First-principles data

compound, symmetry, system, functional, calculated band gap Eg [eV]
Sn2S3Se, P3m1, "+3% biaxial strain in the (0001) plane, other dimensions held", r²SCAN+D3(BJ), 1.19